Calculated properties

surface reaction Si3H8_ads → SiH3SiH2SiH2_ads + H_ads on CoSi(100), Co/Si termination / rev-vdW-DF2 (remark: this method missed its lab check; an adsorbate has partly split; it probably has a faster way to split; no saddle was found on the path) / barrier along the proposed path, relative to the adsorbed reactant: 0.22 eV